| Compound | Case | Functional | Remark | Result |
|---|---|---|---|---|
| reaction Ir(hfac)(CO)2* → Ir(hfac)(CO)* + CO* on Ir(211) precovered with 7.7 CO per nm² | 1.82 nm² cell, hfac: hexafluoroacetylacetonate | harmonic transition-state theory on RPBE//rev-vdW-DF2 | it may split as it lands; may be too fast, as any rise to the separated fragments isn't counted; the reactant is unbound in this method, so this means little | log10(k1/s⁻¹), forward step, T = 200 °C 10.4; log10(k1/s⁻¹), forward step, T = 300 °C 10.8; log10(k1/s⁻¹), forward step, T = 400 °C 11.2 |
| CH₃CH₂I* dissociation to CH₃CHI* + H* on CH₂CHCH₂/Mo(110) with 2.7 CH₂CHCH₂ species/nm² | lateral cell area: 1.12 nm² | harmonic transition-state theory on RPBE//rev-vdW-DF2 | the barrier may be too high, as the path starts above the reactants' lowest state; may be too fast, as any rise to the separated fragments isn't counted; a reactant or product has no intact minimum; further bonds break past the saddle | log10(k1/s⁻¹), forward step, T = 200 °C 0.4; log10(k1/s⁻¹), forward step, T = 300 °C 2.5; log10(k1/s⁻¹), forward step, T = 400 °C 3.9 |
| decomposition of SiH₃CH₃* to CH₃* + SiH₃* on Si-terminated Mo₃Si(110) with an overlayer of 8.9 Si atoms nm⁻² | lateral cell area: 1.35 nm² | harmonic transition-state theory on r2SCAN+rVV10//rev-vdW-DF2 | the same calculation in rev-vdW-DF2 missed its lab check on clean surfaces' barriers; the surface itself rearranges | log10(k1/s⁻¹), forward step, T = 200 °C -3.1; log10(k1/s⁻¹), forward step, T = 300 °C -0.8; log10(k1/s⁻¹), forward step, T = 400 °C 0.8; log10 of the reverse rate constant in s⁻¹ at 300 °C, per site at unit coverages -10.7; log10 of the reactive sticking coefficient at 300 °C -12.5 |
| step in which adsorbed cyclo[C(CH₃)CHCCHCH] gives up H to the Al-terminated ZrAl₃(110) surface of the D0_23 phase, leaving cyclo[C(CH₂)CHCCHCH]* | - | harmonic transition-state theory on RPBE//rev-vdW-DF2 | - | log10(k1/s⁻¹), forward step, T = 200 °C -0.1; log10(k1/s⁻¹), forward step, T = 300 °C 2.0; log10(k1/s⁻¹), forward step, T = 400 °C 3.5; log10 of the reverse rate constant in s⁻¹ at 300 °C, per site at unit coverages 8.1 |